Simulation summary

| Formula | Symmetry | System | Method | Average W 4f7/2 core-electron binding energy (CEBE) in the core-hole approach [eV] | Site-to-site spread in W 4f7/2 binding energy (max − min) [eV] |
|---|---|---|---|---|---|
| Au2WO4 | P-1 | element: W | r2SCAN, with a core hole | 34.05 | 0.18 |